Computed values

DFT (r2SCAN) gives an O atom (bonded to 1 In and 2 Ga; 3.98 Å from the defect) at an O vacancy (charge +2; the missing O was bonded to 2 In and 1 Ga; nearest metals In at 2.2 Å, Ga at 2.3 Å, In at 2.4 Å, In at 3.3 Å and Ga at 3.6 Å) in low-density amorphous InGaZnO4 (5.53 g/cm³) (remark: not checked against measurements; a learned potential made the glass; without the cell's charged background, about 0.2 eV higher per unit of positive charge; with the core hole its sign may differ) an initial-state ΔBE(O 1s) vs. the O mean in the defect-free film of -0.21 eV and an initial-state oxygen 1s core-electron binding energy minus that of the same atom without the defect of -0.01 eV.